PBEsol gives substitutional silicon on the arsenic site (site 1 of 5) in Al<sub>4</sub>Ga<sub>2</sub>PAs<sub>5</sub> (space group Cm) (substituted fraction x = 1/15) a substitution energy of 1.8 eV.
PBE gives substitutional arsenic on the silicon site in AlMo<sub>6</sub>Si (space group Pm-3) (substituted fraction x = 1/4) a substitution energy of 0.9 eV.
PET-MAD-S 1.6 (machine-learned potential) gives substitutional tin on the indium site in InScY<sub>2</sub>N<sub>4</sub> (space group I-4m2) (substituted fraction x = 1/4) a substitution energy of 0.3 eV.
PBEsol predicts that substitutional iron on the iridium site in Co<sub>3</sub>IrSi<sub>4</sub> (space group R3) (substituted fraction x = 1/4) has a substitution energy of 0.0 eV.
PBEsol predicts that substitutional arsenic on the silicon site (9-fold site) in pentatantalum trisilicide (space group Fmmm) (substituted fraction x = 1/12) has a substitution energy of 1.0 eV.
LDA gives substitutional gallium on the aluminum site in Al<sub>2</sub>CaGe<sub>2</sub> (space group P-3m1) (substituted fraction x = 1/12) (remark: doubtful: it includes the strain energy of another functional's geometry) a substitution energy of 0.3 eV.
LDA predicts that Ti substituting for Na in NaBi (space group P4/mmm) (1 in 16) (remark: doubtful: it includes the strain energy of another functional's geometry) has a substitution energy of 1.1 eV.
optB88-vdW predicts that substitutional antimony on the tellurium site (next to 3 Pt) in PtHfSe<sub>2</sub>Te<sub>2</sub> (space group P3m1) (substituted fraction x = 1/8) (remark: doubtful: it includes the strain energy of another functional's geometry) has a substitution energy of 0.5 eV.